Computed values

## In4Sn3O12 (space group P-1)
Boltzmann equation in r²SCAN results
wave-like tunneling fraction of the lattice thermal conductivity at room temperature from the Boltzmann transport equation with r2SCAN: 18.35 %
r2SCAN Boltzmann-transport lattice thermal conductivity anisotropy (highest/lowest direction) at room temperature: 1.37
κ_lat along the lowest-conductivity axis (T = 300 K, r²SCAN): 3.45 W/m·K
mean relative phonon linewidth at room temperature (BTE, r2SCAN): 2.80 %
BTE-calculated mean phonon thermal conductivity κ_ph at room temperature using the r²SCAN functional: 3.94 W/m·K

## B2 Mg1 O5 Sr1 (space group P2_1/c, no. 14)
DFT (r2SCAN) results
electronic dielectric constant: 2.76
lowest Γ-point optical vibrational wavenumber: 70 cm^-1
maximum phonon frequency ω_max at Γ (with NAC): 1484 cm^-1
average frequency of the IR-active modes: 175 cm^-1

## CuScSnS3 (space group Pnma)
hybrid DFT (HSE06) results
enthalpy of formation: -1.1 eV atom⁻¹

## ZrNb2O6 (space group P42/mnm)
DFT (r2SCAN) results
total magnetic moment per atom: 0.0 μB/atom

## orthorhombic CaTiO3 (space group Pnma)
DFT (r2SCAN) results
phonon thermal conductivity κ_ph in the direction where it is highest, from the Boltzmann equation with r2SCAN at room temperature: 3.46 W/m·K

## CoRu2S4 (cobalt ruthenium sulfide) (space group R3m, no. 160)
r²SCAN, with independent particles results
extinction coefficient k of the film at 193 nm: 1.59
film RI at 193 nm: 1.89

## Al1 C1 N1 Si1 (space group Pca2_1, no. 29)
DFT (r2SCAN) results
total magnetic moment per atom: 0.0 μB/atom

## Ho6PuO12 (holmium plutonium oxide) (space group R-3, no. 148)
DFT (r2SCAN) results
remark: 4f levels left out
calculated electronic band gap: 1.0 eV